Calculated properties

Q: What does r2SCAN give for GaVO4(112) surface [Cmcm, orthorhombic]?
A: The γ_surf is 0.6 J m⁻².

Q: What does r2SCAN give for NaYPt6Au2B2(0001) surface [P6/mmm, hexagonal]?
A: The electron work function is 4.0 eV.

Q: What does r2SCAN give for Li6MgHf2Zr2N8 [R-3m, rhombohedral]?
A: The formation energy is -1.4 eV/atom.

Q: What does r²SCAN+rVV10 give for KGe3P3 [C2/m]?
A: The shear modulus of elasticity is 16 GPa and the tensile modulus is 40 GPa.

Q: What does RPBE give for the (101) surface of ScCoGe [Pnma]?
A: The E_ad of C using RPBE is 2.00 eV.

Task: estimate the r2SCAN result for Nb4MoO13 [Pmm2, orthorhombic].
Answer: ρ 4.44 g cm⁻³, energy above the convex hull of competing phases 27 meV atom⁻¹ and cohesive energy E_c 6.48 eV/atom

Q: What does r2SCAN give for Zr2WC3(10-1) surface [C2/m, monoclinic]?
A: The electron work function is 3.3 eV.

Task: estimate the r2SCAN result for Cu5Hg2BeGe2Te10 [I-42m].
Answer: shear modulus of elasticity 21 GPa and tensile modulus 56 GPa

Task: estimate the r²SCAN+rVV10 result for Li2VF6 [P2/m, monoclinic].
Answer: formation energy -3.2 eV/atom

Task: estimate the r2SCAN result for Ta12C7(11-21) surface [P31m, trigonal].
Answer: γ_surf 2.9 J m⁻²

Q: What does HSE06 give for Sr2RhTaO6 [P2_1/c, monoclinic]?
A: The calculated min. direct gap is 3.12 eV and the calculated band gap in the presence of spin-orbit coupling is 3.08 eV.

Q: What does r2SCAN give for HfTi4Ni15 [P6_3/mmc, hexagonal]?
A: The ρ is 8.92 g cm⁻³, the energy above the convex hull of competing phases is 10 meV atom⁻¹, the cohesive energy E_c is 5.21 eV/atom and the total density of states (TDOS) at E_F is 0.24 per eV per atom.

Q: What does the study of doping limits (r²SCAN+rVV10, against HSE06's band edges) give for K2PtTe2 [Immm, orthorhombic]?
A: The E_pin(p-type) − E_VBM is -0.88 eV and the upper limit of the Fermi level under n-type doping, measured down from the CBM is -0.24 eV.

Task: estimate the r²SCAN+rVV10 result for K3AsTe3 [P2_13, cubic].
Answer: shear modulus of elasticity 7 GPa and tensile modulus 17 GPa

Q: What does r²SCAN+rVV10 give for Li2GeSe3 [P2_1/c, monoclinic]?
A: The bulk modulus is 25 GPa.

Q: What does r²SCAN+rVV10 give for CaRuO4 [Pbcn, orthorhombic]?
A: The ρ is 4.40 g cm⁻³, the energy above the convex hull of competing phases is 12 meV atom⁻¹ and the cohesive energy E_c is 5.24 eV/atom.

Task: estimate the r2SCAN result for Li2GeOSe2(100) surface [Cmc2_1, orthorhombic].
Answer: γ_surf 0.1 J m⁻²

Task: estimate the r2SCAN result for Bi12SiO20 [I23, cubic].
Answer: calculated min. direct gap 3.21 eV

Task: estimate the r2SCAN result for Ir2ZnAl [Fm-3m, cubic].
Answer: magnetization M 0.0 Bohr magnetons per atom

Task: estimate the r²SCAN+rVV10 result for LiBaTeI [P-3m1].
Answer: formation energy -1.7 eV/atom

Q: What does r²SCAN+rVV10 give for the (001) surface of PtTeO3 [P21/m]?
A: The γ_surf is 0.4 J m⁻².

Task: estimate the HSE06 result for Ac2Sn2O7 [Fd-3m, cubic].
Answer: calculated band gap 3.9 eV

Task: estimate the r²SCAN+rVV10 result for Sn4TeS3 [R3].
Answer: magnetization M 0.0 Bohr magnetons per atom

Q: What does r2SCAN give for TlCrGeSeS3 [P2_1/m, monoclinic]?
A: The minimum anti-site pair energy is 1.03 eV.